Computed values

r2SCAN run on amorphous In-Ga oxide (In:Ga = 2:1), Ga atom (bonded to 5 O; 2.40 Å from the defect) at interstitial H (charge -1; as a hydroxyl; nearest metals Ga at 2.4 Å, In at 2.6 Å, Ga at 2.8 Å, In at 3.0 Å and In at 3.1 Å) (remark: not checked against measurements; a learned potential made the glass; metals trap two of the electrons, and in HSE06 such forms are almost never as stable as charge +1; without the cell's charged background, about 0.2 eV higher per unit of positive charge; with the core hole its sign may differ) finished: Ga 1s XPS binding energy shift (initial-state approximation) referenced to the mean of all Ga sites in the defect-free film = -0.21 eV, initial-state gallium 1s core-electron binding energy minus that of the same atom without the defect = -0.13 eV
r2SCAN+rVV10 run on GaN(0001), with NH2 on three in four of the top Ga atoms and NH3 on the rest, after replacing 5.7 NH2 per nm² by Cl, removal of one surface atom as GaCl3(g), 1.05 nm² cell (remark: not checked against measurements; an upper bound; the polar slab has an unscreened field) finished: removal energy at the easiest site found, with any ligands taken from the surface = 6.37 eV
HSE06 on r2SCAN geometries run on a-In-Ga-O (cation ratio In:Ga = 1:5), O atom (bonded to 1 In and 2 Ga; 3.86 Å from the defect) at an O vacancy holding two H (charge 0; as two H on metals; the missing O was bonded to 1 In and 2 Ga; nearest metals Ga at 2.0 Å, In at 2.0 Å, Ga at 2.4 Å, Ga at 3.0 Å and Ga at 3.2 Å) (remark: such values missed their lab check; a learned potential made the glass) finished: nuclear quadrupole coupling constant C_Q of ¹⁷O = 5.74 MHz
ωB97X-D3(BJ) run on BClI2 + HI → BI3 + HCl TS (protolysis, gas phase), on the S = 0 spin surface finished: imaginary frequency magnitude = 964 cm-1, sum of Hirshfeld charges on the atoms of the first reactant = -0.17 e